Simulation summary

Ag3Sc3HfSe8 (space group R-3m) by r²SCAN → E(VB) − E(VB−1) 0.00 eV
C<sub>34</sub>H<sub>18</sub>O<sub>20</sub>Sr<sub>5</sub> (space group P-1, triclinic) by r2SCAN+rVV10 → nearest-neighbour bond length d(H–C) 1.08 Å, nearest-neighbour bond length d(C–O) 1.25 Å, NN C–C separation 1.39 Å, nearest-neighbour bond length d(Sr–O) 2.47 Å
Na2Hg2IrO6 (space group C2/m) by HSE06 → theoretical min. direct gap 2.08 eV
As4 Hf2 Ni3 Pd1 Ti1 (space group Pm, monoclinic) by r²SCAN → plasma frequency ω<sub>p</sub> 0.85 eV, root-mean-square Fermi velocity 2.19 ×10⁵ m/s, resistivity–mean free path product (ρλ) 160 ×10⁻¹⁶ Ω m², smallest principal plasma frequency 0.56 eV, plasma frequency along the direction where it is highest 1.12 eV, ρλ product along the best axis 94.6 ×10⁻¹⁶ Ω m²